Calculated properties

Task: estimate the DFT (PBEsol) result for Mg$_2$Ge$_2$C$_2$SeS (space group Fmm2, No. 42).
Answer: ΔE$_f$ 0.02 eV per atom

Task: estimate the DFT (PBEsol) result for Ru$_2$Fe$_4$Co$_5$Ni (space group I4/mmm, No. 139).
Answer: ΔE$_f$ 0.08 eV per atom

Task: estimate the rev-vdW-DF2 result for MoReS4 (space group Cc).
Answer: ΔE$_f$ -0.73 eV per atom

Q: What does r2SCAN+D3(BJ) give for a 2D sheet of Zr$_2$TiSe$_6$ (space group C2/m, No. 12) (1 ML)?
A: The ΔE$_f$ is -1.38 eV per atom.